Relaxed structures from a DFT study of interstitial Na at the perfect screw dislocation in Si (Fd-3m)

They can include metastable forms and reference structures, such as a clean host or a free molecule. Learned potentials proposed many of the starting structures, and made any amorphous part.

The defect in the dipole's cell (NaSi576, charge +1), relaxed in r2SCAN:
577
Lattice="20.3435 -18.8596 1.9249 19.8426 18.8596 -1.9245 0 0 15.3992" pbc="T T T"
Si 28.89 9.822 -0.952
Si 13.287 8.957 -0.687
Si 26.654 9.087 -0.73
Si 13.28 6.603 -0.624
Si 15.505 9.768 -0.551
Si 24.411 13.013 -0.573
Si 17.762 5.876 -0.46
Si 24.432 5.932 -0.528
Si 19.973 9.04 -0.491
Si 22.193 9.847 -0.533
Si 15.506 12.126 -0.518
Si 22.189 12.205 -0.483
Si 19.98 6.684 -0.448
Si 17.723 12.931 -0.443
Si 17.79 3.522 -0.32
Si 17.703 15.286 -0.312
Si 19.913 16.104 -0.291
Si 13.57 -0.452 0.049
Si 15.735 0.363 -0.029
Si 39.065 0.386 0.009
Si 19.852 18.456 -0.044
Si 5.596 0.441 0.08
Si 28.802 0.563 0.304
Si 24.647 -3.5 0.396
Si 13.505 -2.81 0.359
Si 5.486 2.785 0.358
Si 34.533 3.469 0.397
Si 26.87 -2.687 0.539
Si 32.316 2.638 0.54
Si 11.319 -3.699 0.644
Si 7.718 3.507 0.608
Si 11.308 -6.018 0.719
Si 7.71 5.881 0.703
Si 29.144 -6.679 0.841
Si 30.01 6.699 0.87
Si 30.021 9.053 0.931
Si 9.055 -6.679 1.045
Si 9.926 9.011 0.971
Si 9.925 6.648 1.05
Si 31.364 -5.927 1.192
Si 27.753 6.044 1.189
Si 12.164 9.747 1.194
Si 25.542 9.858 1.243
Si 31.362 -3.557 1.294
Si 12.203 2.677 1.35
Si 27.695 3.733 1.339
Si 14.41 5.839 1.346
Si 25.544 12.221 1.303
Si 6.763 -2.663 1.379
Si 16.631 6.644 1.44
Si 23.319 6.713 1.408
Si 16.627 9 1.391
Si 23.316 9.069 1.375
Si 18.847 9.806 1.433
Si 14.382 12.907 1.394
Si 4.544 -3.484 1.5
Si 33.587 -2.809 1.53
Si 25.532 2.796 1.546
Si 14.425 3.483 1.492
Si 21.101 5.905 1.484
Si 18.84 12.161 1.476
Si 21.057 12.968 1.466
Si 10.286 -0.548 1.602
Si 18.912 2.736 1.639
Si 21.122 3.549 1.618
Si 21.029 15.322 1.605
Si 33.49 -0.463 1.818
Si 25.5 0.435 1.84
Si 23.334 -0.382 1.916
Si 2.199 0.417 1.906
Si 12.405 0.354 1.883
Si 18.989 0.386 1.902
Si 35.71 0.359 1.912
Si 16.782 -0.431 1.954
Si 6.676 -0.339 2.027
Si 19.161 -16.122 2.182
Si 21.371 -15.305 2.202
Si 21.278 -3.54 2.208
Si 16.833 -2.783 2.185
Si 21.348 -12.95 2.333
Si 19.089 -6.7 2.338
Si 21.307 -5.894 2.349
Si 14.62 -3.585 2.29
Si 23.488 -2.724 2.255
Si 35.664 2.702 2.27
Si 4.362 3.574 2.284
Si 16.885 -12.219 2.375
Si 23.567 -12.148 2.408
Si 16.876 -9.86 2.424
Si 23.566 -9.79 2.44
Si 19.098 -9.056 2.381
Si 14.634 -5.939 2.42
Si 14.661 -13.024 2.469
Si 25.79 -6.629 2.513
Si 10.154 -2.771 2.512
Si 12.417 -9.081 2.626
Si 25.785 -8.985 2.577
Si 12.418 -6.734 2.632
Si 28.041 -3.498 2.581
Si 31.153 3.488 2.573
Si 28.027 -5.867 2.702
Si 8.813 2.867 2.655
Si 31.156 5.854 2.704
Si 28.8 0.568 2.827
Si 8.71 0.561 2.931
Si 28.89 9.842 2.909
Si 7.934 -5.863 3.037
Si 11.059 5.846 3.043
Si 32.514 -6.765 3.114
Si 28.909 2.871 3.113
Si 7.946 -3.495 3.155
Si 30.248 -2.779 3.223
Si 11.061 3.48 3.183
Si 13.285 6.625 3.231
Si 26.649 6.742 3.172
Si 13.283 8.984 3.166
Si 26.657 9.095 3.153
Si 24.432 5.94 3.333
Si 15.506 9.777 3.299
Si 22.19 9.841 3.315
Si 15.501 12.133 3.33
Si 24.407 13.003 3.266
Si 34.716 -3.596 3.448
Si 17.755 5.868 3.388
Si 19.974 6.678 3.398
Si 19.97 9.034 3.356
Si 22.187 12.197 3.364
Si 17.719 12.938 3.408
Si 3.395 -2.717 3.483
Si 15.563 2.696 3.474
Si 17.777 3.512 3.526
Si 24.435 3.585 3.469
Si 17.697 15.294 3.54
Si 36.928 -2.788 3.552
Si 22.231 2.768 3.568
Si 19.907 16.107 3.564
Si 26.764 -0.343 3.713
Si 3.242 -0.377 3.821
Si 36.88 -0.435 3.786
Si 15.607 0.355 3.829
Si 22.287 0.418 3.829
Si 39.085 0.384 3.835
Si 19.835 18.457 3.829
Si 13.381 -0.458 3.931
Si 20.099 -0.403 3.857
Si 5.407 0.437 3.898
Si 32.503 0.357 3.857
Si 22.495 -16.094 4.101
Si 18.037 -15.344 4.141
Si 17.951 -3.569 4.125
Si 20.162 -2.754 4.103
Si 30.388 -0.555 4.129
Si 24.634 -3.489 4.241
Si 13.491 -2.801 4.208
Si 5.473 2.795 4.209
Si 18.01 -12.987 4.278
Si 24.687 -12.932 4.335
Si 20.229 -12.179 4.268
Si 20.222 -9.822 4.308
Si 15.756 -6.724 4.332
Si 22.438 -6.659 4.298
Si 17.974 -5.923 4.257
Si 34.523 3.49 4.254
Si 13.542 -12.237 4.439
Si 15.759 -9.081 4.365
Si 22.444 -9.018 4.35
Si 24.66 -5.852 4.393
Si 26.854 -2.67 4.357
Si 32.303 2.68 4.399
Si 26.91 -12.152 4.506
Si 13.54 -9.884 4.503
Si 26.911 -9.797 4.518
Si 11.259 -3.522 4.459
Si 7.658 3.684 4.494
Si 11.267 -5.895 4.557
Si 7.669 6.002 4.569
Si 29.148 -6.69 4.691
Si 30.018 6.658 4.693
Si 29.14 -9.048 4.765
Si 9.93 9.02 4.821
Si 30.02 9.021 4.767
Si 9.05 -6.657 4.907
Si 9.922 6.663 4.895
Si 31.401 -6.03 5.017
Si 27.8 5.898 5.038
Si 31.416 -3.71 5.087
Si 27.798 3.523 5.137
Si 12.163 9.76 5.064
Si 25.524 9.885 5.095
Si 6.773 -2.695 5.199
Si 12.213 2.648 5.228
Si 14.41 5.827 5.195
Si 16.627 8.998 5.239
Si 23.309 9.072 5.227
Si 25.529 12.236 5.159
Si 4.551 -3.5 5.338
Si 14.433 3.466 5.347
Si 21.092 5.909 5.334
Si 16.631 6.639 5.291
Si 23.308 6.716 5.26
Si 18.849 9.805 5.282
Si 18.844 12.162 5.322
Si 14.384 12.907 5.252
Si 21.063 12.972 5.313
Si 33.599 -2.816 5.377
Si 25.57 2.787 5.384
Si 8.691 0.531 5.452
Si 18.899 2.736 5.486
Si 21.107 3.554 5.466
Si 21.04 15.328 5.451
Si 33.669 -0.456 5.688
Si 6.572 -0.371 5.732
Si 18.967 0.385 5.73
Si 25.676 0.441 5.653
Si 16.778 -0.435 5.758
Si 23.454 -0.375 5.757
Si 2.198 0.415 5.805
Si 35.832 0.361 5.768
Si 12.302 0.324 5.877
Si 19.168 -16.126 6.027
Si 21.379 -15.314 6.048
Si 16.825 -2.785 6.026
Si 14.615 -3.593 6.135
Si 21.286 -3.531 6.062
Si 23.501 -2.717 6.111
Si 35.678 2.701 6.107
Si 4.359 3.573 6.14
Si 21.354 -12.958 6.181
Si 16.885 -12.21 6.227
Si 19.1 -9.05 6.233
Si 19.093 -6.694 6.191
Si 21.312 -5.887 6.2
Si 14.664 -13.013 6.327
Si 23.573 -12.156 6.257
Si 16.879 -9.853 6.276
Si 23.565 -9.8 6.289
Si 14.632 -5.947 6.261
Si 12.408 -9.085 6.446
Si 25.792 -9.019 6.42
Si 12.409 -6.728 6.433
Si 25.784 -6.657 6.356
Si 28.007 -3.509 6.399
Si 8.822 2.754 6.361
Si 31.126 3.488 6.439
Si 28.01 -5.875 6.542
Si 10.164 -2.88 6.505
Si 30.368 -0.59 6.645
Si 31.137 5.857 6.557
Si 28.89 9.82 6.746
Si 10.268 -0.576 6.782
Si 7.916 -5.856 6.898
Si 30.255 -2.897 6.922
Si 11.042 5.843 6.886
Si 32.511 -6.748 6.996
Si 7.916 -3.492 7.035
Si 11.029 3.476 7.005
Si 26.646 6.736 6.959
Si 13.287 8.957 7.01
Si 26.654 9.084 6.968
Si 28.914 2.763 7.065
Si 13.28 6.604 7.075
Si 15.505 9.768 7.149
Si 24.409 13.015 7.129
Si 17.761 5.876 7.241
Si 24.433 5.932 7.17
Si 19.972 9.041 7.209
Si 22.192 9.848 7.168
Si 15.506 12.126 7.18
Si 22.188 12.206 7.218
Si 34.715 -3.598 7.299
Si 3.414 -2.719 7.325
Si 15.579 2.704 7.335
Si 24.434 3.576 7.296
Si 19.979 6.685 7.253
Si 17.723 12.931 7.257
Si 36.923 -2.787 7.411
Si 22.227 2.766 7.402
Si 17.788 3.522 7.382
Si 17.703 15.286 7.387
Si 19.913 16.104 7.409
Si 32.395 0.322 7.557
Si 22.285 0.414 7.634
Si 13.57 -0.452 7.749
Si 3.372 -0.376 7.679
Si 20.079 -0.404 7.685
Si 26.65 -0.38 7.695
Si 36.88 -0.437 7.678
Si 15.736 0.363 7.672
Si 39.067 0.386 7.708
Si 19.852 18.455 7.655
Si 5.596 0.441 7.78
Si 20.154 -2.754 7.95
Si 28.77 0.53 7.93
Si 22.49 -16.092 7.961
Si 18.044 -15.338 7.984
Si 17.942 -3.565 7.972
Si 18.015 -12.984 8.124
Si 20.233 -12.179 8.113
Si 22.435 -6.665 8.147
Si 17.966 -5.92 8.106
Si 24.638 -3.51 8.092
Si 13.505 -2.811 8.059
Si 5.486 2.785 8.058
Si 34.526 3.473 8.088
Si 24.689 -12.932 8.194
Si 20.223 -9.824 8.156
Si 15.753 -9.08 8.215
Si 22.444 -9.022 8.198
Si 15.747 -6.723 8.183
Si 24.658 -5.868 8.24
Si 26.858 -2.704 8.227
Si 32.309 2.646 8.212
Si 13.527 -12.226 8.289
Si 13.525 -9.862 8.349
Si 11.319 -3.7 8.344
Si 7.718 3.507 8.307
Si 26.904 -12.133 8.404
Si 26.907 -9.783 8.395
Si 11.307 -6.018 8.419
Si 7.71 5.881 8.403
Si 29.143 -6.682 8.534
Si 30.014 6.676 8.547
Si 29.144 -9.044 8.616
Si 30.022 9.036 8.622
Si 9.055 -6.681 8.745
Si 9.925 9.011 8.67
Si 9.925 6.648 8.75
Si 31.368 -5.939 8.873
Si 31.378 -3.574 8.939
Si 27.713 3.699 8.9
Si 27.761 6.019 8.87
Si 12.163 9.747 8.891
Si 25.542 9.857 8.94
Si 12.203 2.677 9.05
Si 14.409 5.841 9.047
Si 25.544 12.22 9.002
Si 6.762 -2.661 9.079
Si 16.631 6.644 9.141
Si 23.32 6.712 9.106
Si 16.626 9 9.091
Si 23.317 9.069 9.074
Si 18.846 9.806 9.134
Si 14.382 12.905 9.093
Si 4.543 -3.482 9.202
Si 33.591 -2.809 9.226
Si 25.545 2.793 9.225
Si 14.424 3.484 9.193
Si 21.102 5.905 9.184
Si 18.839 12.161 9.176
Si 21.056 12.969 9.166
Si 10.286 -0.548 9.302
Si 18.913 2.736 9.34
Si 21.124 3.549 9.318
Si 21.029 15.322 9.306
Si 33.488 -0.461 9.494
Si 25.499 0.434 9.535
Si 23.334 -0.384 9.617
Si 2.199 0.416 9.607
Si 12.405 0.354 9.583
Si 18.989 0.386 9.605
Si 35.71 0.357 9.605
Si 16.782 -0.432 9.655
Si 6.676 -0.337 9.727
Si 19.161 -16.123 9.879
Si 21.371 -15.306 9.901
Si 21.277 -3.541 9.908
Si 16.833 -2.784 9.886
Si 21.347 -12.952 10.032
Si 19.088 -6.7 10.037
Si 21.307 -5.895 10.048
Si 14.62 -3.587 9.99
Si 23.488 -2.726 9.953
Si 35.664 2.701 9.956
Si 4.361 3.574 9.984
Si 16.883 -12.218 10.072
Si 23.565 -12.151 10.107
Si 16.876 -9.86 10.123
Si 23.563 -9.794 10.139
Si 19.098 -9.057 10.08
Si 14.633 -5.942 10.119
Si 14.66 -13.023 10.163
Si 25.782 -6.64 10.211
Si 10.154 -2.771 10.211
Si 12.414 -9.087 10.322
Si 25.782 -8.993 10.277
Si 12.418 -6.738 10.33
Si 28.016 -3.526 10.269
Si 31.144 3.489 10.254
Si 28.02 -5.888 10.399
Si 28.815 0.511 10.426
Si 8.813 2.868 10.355
Si 31.151 5.855 10.397
Si 8.71 0.562 10.631
Si 28.892 9.837 10.6
Si 7.934 -5.863 10.736
Si 28.867 2.875 10.717
Si 11.058 5.847 10.743
Si 32.514 -6.764 10.807
Si 26.661 9.086 10.844
Si 7.946 -3.495 10.854
Si 30.25 -2.904 10.88
Si 11.06 3.481 10.883
Si 13.284 6.629 10.931
Si 26.653 6.731 10.852
Si 13.28 8.99 10.867
Si 24.435 5.937 11.029
Si 15.505 9.777 11
Si 22.19 9.84 11.014
Si 15.499 12.133 11.031
Si 24.408 13.002 10.966
Si 34.715 -3.599 11.145
Si 17.756 5.868 11.088
Si 19.974 6.678 11.098
Si 19.97 9.034 11.056
Si 22.187 12.197 11.064
Si 17.717 12.939 11.108
Si 3.394 -2.716 11.184
Si 15.563 2.697 11.174
Si 17.778 3.512 11.226
Si 24.451 3.583 11.156
Si 17.695 15.295 11.241
Si 36.926 -2.789 11.251
Si 22.242 2.768 11.264
Si 19.905 16.108 11.264
Si 26.781 -0.351 11.399
Si 3.242 -0.377 11.521
Si 36.878 -0.435 11.482
Si 32.515 0.35 11.547
Si 15.607 0.355 11.529
Si 22.294 0.418 11.531
Si 39.084 0.384 11.534
Si 19.833 18.457 11.53
Si 13.381 -0.458 11.63
Si 20.103 -0.402 11.559
Si 5.407 0.437 11.599
Si 30.44 -0.714 11.695
Si 22.495 -16.094 11.8
Si 18.037 -15.343 11.838
Si 17.952 -3.569 11.825
Si 20.164 -2.754 11.804
Si 24.636 -3.491 11.939
Si 13.491 -2.802 11.908
Si 5.473 2.795 11.909
Si 18.009 -12.986 11.976
Si 24.687 -12.933 12.035
Si 20.229 -12.179 11.967
Si 20.221 -9.822 12.007
Si 22.444 -9.019 12.049
Si 15.756 -6.724 12.032
Si 22.437 -6.66 11.998
Si 17.975 -5.923 11.956
Si 34.551 3.498 11.951
Si 13.54 -12.238 12.133
Si 15.759 -9.081 12.064
Si 24.66 -5.855 12.093
Si 26.858 -2.675 12.055
Si 32.329 2.716 12.086
Si 26.91 -12.154 12.206
Si 13.539 -9.884 12.201
Si 26.909 -9.8 12.219
Si 11.259 -3.523 12.158
Si 7.657 3.684 12.194
Si 11.267 -5.897 12.254
Si 7.669 6.002 12.269
Si 29.145 -6.695 12.394
Si 30.022 6.67 12.386
Si 29.139 -9.052 12.466
Si 9.93 9.02 12.523
Si 30.021 9.031 12.465
Si 9.051 -6.661 12.602
Si 9.921 6.663 12.596
Si 31.404 -6.052 12.722
Si 27.801 5.925 12.733
Si 31.421 -3.737 12.796
Si 27.782 3.563 12.844
Si 12.161 9.763 12.771
Si 25.528 9.879 12.789
Si 6.773 -2.695 12.899
Na 29.816 1.52 12.872
Si 12.213 2.648 12.927
Si 14.409 5.828 12.894
Si 16.627 8.998 12.938
Si 23.311 9.07 12.925
Si 25.53 12.231 12.855
Si 4.551 -3.501 13.038
Si 14.433 3.467 13.046
Si 21.094 5.908 13.032
Si 16.631 6.639 12.99
Si 23.311 6.714 12.957
Si 18.849 9.805 12.981
Si 18.844 12.162 13.022
Si 14.384 12.907 12.954
Si 21.063 12.972 13.013
Si 33.599 -2.822 13.076
Si 25.57 2.789 13.086
Si 8.691 0.531 13.151
Si 18.905 2.736 13.184
Si 21.115 3.554 13.163
Si 21.04 15.328 13.15
Si 33.668 -0.461 13.389
Si 6.572 -0.371 13.432
Si 18.969 0.385 13.43
Si 25.704 0.444 13.353
Si 16.779 -0.435 13.457
Si 23.472 -0.372 13.456
Si 2.197 0.415 13.505
Si 35.833 0.357 13.467
Si 12.301 0.323 13.577
Si 19.167 -16.126 13.725
Si 21.378 -15.315 13.747
Si 16.826 -2.784 13.725
Si 14.615 -3.591 13.834
Si 21.292 -3.529 13.762
Si 23.509 -2.715 13.812
Si 35.681 2.697 13.814
Si 4.358 3.573 13.84
Si 21.353 -12.959 13.88
Si 16.888 -12.207 13.926
Si 19.102 -9.048 13.933
Si 19.095 -6.692 13.891
Si 21.315 -5.885 13.9
Si 14.664 -13.003 14.024
Si 23.572 -12.157 13.957
Si 16.88 -9.85 13.975
Si 23.563 -9.801 13.989
Si 14.634 -5.945 13.96
Si 12.411 -9.082 14.144
Si 25.79 -9.022 14.121
Si 12.41 -6.725 14.132
Si 25.78 -6.661 14.057
Si 27.992 -3.52 14.105
Si 8.821 2.753 14.061
Si 28.005 -5.884 14.246
Si 10.164 -2.881 14.204
Si 31.154 3.587 14.215
Si 31.144 5.932 14.273
Si 30.383 -0.676 14.434
Si 10.267 -0.576 14.481
Si 7.917 -5.859 14.595
Si 30.246 -2.965 14.646
Si 11.042 5.843 14.586
Si 32.509 -6.745 14.711
Si 7.916 -3.494 14.733
Si 11.029 3.476 14.705
Si 26.644 6.74 14.665
Si 28.881 2.889 14.891
Si 34.711 -3.599 15.004
Si 3.414 -2.719 15.024
Si 15.58 2.704 15.032
Si 24.44 3.578 15.003
Si 36.921 -2.786 15.112
Si 22.232 2.767 15.104
Si 32.403 0.308 15.269
Si 22.292 0.415 15.331
Si 3.372 -0.376 15.379
Si 20.084 -0.402 15.382
Si 26.682 -0.356 15.406
Si 36.877 -0.437 15.382
Si 20.157 -2.752 15.649
Si 22.489 -16.092 15.661
Si 18.046 -15.338 15.685
Si 17.945 -3.562 15.671
Si 18.015 -12.984 15.825
Si 20.233 -12.178 15.813
Si 22.439 -6.661 15.848
Si 17.97 -5.917 15.805
Si 24.689 -12.931 15.894
Si 20.224 -9.822 15.856
Si 15.76 -9.071 15.916
Si 22.445 -9.019 15.898
Si 15.75 -6.716 15.883
Si 24.663 -5.86 15.941
Si 13.544 -12.205 15.994
Si 26.904 -12.132 16.105
Si 13.533 -9.846 16.05
Si 26.907 -9.782 16.096
Si 29.143 -9.042 16.318
